formula & case & theory & remark & result \\
\hline
W_Ge-doped rutile-type GeO$_2$ (P42/mnm) at 4.17% Ge-site occupancy (1.5×10^21 cm^-3) & periodic neutral doping, host r2SCAN lattice, site symmetry 2/m 2/m 2/m, without spin-orbit coupling & DFT (r2SCAN) & not checked against measurements; another form is close in energy, and other methods may prefer it; dopant states pin the Fermi level, so the carrier count is an estimate & calculated average position of the spin-majority impurity-derived gap band with respect to the valence band top 1.69 eV; calculated lower edge of the spin-up (majority) impurity band in the bandgap relative to E$_V$ 1.67 eV; calculated energy above E$_v$ of the top of the majority-spin impurity band in the band gap 1.70 eV; electron occupancy of the in-gap impurity band in the majority-spin channel 100 %; weight of the majority-spin in-gap impurity states on the W site 77 %; in-gap IB weight on the NN atoms of W (majority spin, ↑) 6 % \\
cubic ZnS (F-43m) containing 8.0×10²⁰ cm⁻³ substitutional Ga on Zn sites (3.12% site fraction) & neutral dopants arranged periodically, fixed undoped r2SCAN cell, without spin-orbit interaction & DFT (r2SCAN) & not checked against measurements; its carriers are neither clearly free nor bound & calculated average position of the spin-majority impurity-derived gap band with respect to the valence band top 2.56 eV; calculated lower edge of the spin-up (majority) impurity band in the bandgap relative to E$_V$ 2.26 eV; calculated energy above E$_v$ of the top of the majority-spin impurity band in the band gap 2.62 eV; electron occupancy of the in-gap impurity band in the majority-spin channel 97 %; weight of the majority-spin in-gap impurity states on the Ga site 38 %; in-gap IB weight on the NN atoms of Ga (majority spin, ↑) 45 % \\
P-4m2 InAlP$_2$ doped with 1.4×10²¹ cm⁻³ Sn (12.5% of the Al sites) & non-SOC calculation, ordered alloy host at its undoped r2SCAN lattice constants, periodic neutral impurity array & LAK on r²SCAN geometries & not checked against measurements & calculated average position of the spin-majority impurity-derived gap band with respect to the valence band top 2.05 eV; calculated lower edge of the spin-up (majority) impurity band in the bandgap relative to E$_V$ 1.78 eV; calculated energy above E$_v$ of the top of the majority-spin impurity band in the band gap 2.16 eV; electron occupancy of the in-gap impurity band in the majority-spin channel 99 %; weight of the majority-spin in-gap impurity states on the Sn site 30 %; in-gap IB weight on the NN atoms of Sn (majority spin, ↑) 47 % \\
InP (F-43m) with Pb on 3.12% of the In sites (6.1×10²⁰ cm⁻³) & periodic array of neutral dopants, at the undoped r2SCAN+rVV10 lattice, no spin-orbit coupling & LAK on r²SCAN geometries & not checked against measurements; its carriers are neither clearly free nor bound & calculated average position of the spin-majority impurity-derived gap band with respect to the valence band top 1.13 eV; calculated lower edge of the spin-up (majority) impurity band in the bandgap relative to E$_V$ 0.82 eV; calculated energy above E$_v$ of the top of the majority-spin impurity band in the band gap 1.19 eV; electron occupancy of the in-gap impurity band in the majority-spin channel 100 %; weight of the majority-spin in-gap impurity states on the Pb site 28 %; in-gap IB weight on the NN atoms of Pb (majority spin, ↑) 50 % \\
AlN:Sn (P6₃mc) with [Sn] = 6.7×10²⁰ cm⁻³ (1.39% of Al sites) & neutral dopants arranged periodically, fixed undoped r2SCAN cell, without spin-orbit interaction & DFT (r2SCAN) & not checked against measurements & calculated average position of the spin-majority impurity-derived gap band with respect to the valence band top 3.69 eV; calculated lower edge of the spin-up (majority) impurity band in the bandgap relative to E$_V$ 3.59 eV; calculated energy above E$_v$ of the top of the majority-spin impurity band in the band gap 3.72 eV; electron occupancy of the in-gap impurity band in the majority-spin channel 100 %; weight of the majority-spin in-gap impurity states on the Sn site 31 %; in-gap IB weight on the NN atoms of Sn (majority spin, ↑) 53 % \\
Ge-doped AlSb (F-43m, 5.4×10²⁰ cm⁻³, 3.12% of Al sites substituted) & neutral dopants in a periodic supercell, lattice constants fixed at the undoped r2SCAN+rVV10 values, without SOC & HSE06 on r²SCAN geometries & not checked against measurements & calculated average position of the spin-majority impurity-derived gap band with respect to the valence band top 1.15 eV; calculated lower edge of the spin-up (majority) impurity band in the bandgap relative to E$_V$ 0.77 eV; calculated energy above E$_v$ of the top of the majority-spin impurity band in the band gap 1.22 eV; electron occupancy of the in-gap impurity band in the majority-spin channel 100 %; weight of the majority-spin in-gap impurity states on the Ge site 21 %; in-gap IB weight on the NN atoms of Ge (majority spin, ↑) 49 % \\
F-43m SiGe with [Mn_Ge] = 1.5×10²¹ cm⁻³ (6.25% of Ge sites) & non-SOC calculation, ordered alloy host at its undoped r2SCAN lattice constants, periodic neutral impurity array & HSE06 on r²SCAN geometries & not checked against measurements; its carriers are neither clearly free nor bound; the valence band edge is ill-defined & calculated average position of the spin-majority impurity-derived gap band with respect to the valence band top 0.32 eV; calculated lower edge of the spin-up (majority) impurity band in the bandgap relative to E$_V$ 0.00 eV; calculated energy above E$_v$ of the top of the majority-spin impurity band in the band gap 0.93 eV; electron occupancy of the in-gap impurity band in the majority-spin channel 13 %; weight of the majority-spin in-gap impurity states on the Mn site 20 %; in-gap IB weight on the NN atoms of Mn (majority spin, ↑) 29 % \\